First-principles data

Formula, Symmetry, Theory, Energy gap at the r²SCAN level with spin–orbit interaction [eV]
Bi₂InCdNa, P2/m, r²SCAN with spin-orbit coupling, 0.00
BiIn₂BaSb, P3̄m1, r²SCAN with spin-orbit coupling, 0.21
Sn₃MgTe₄, Pm3̄m, r²SCAN with spin-orbit coupling, 0.00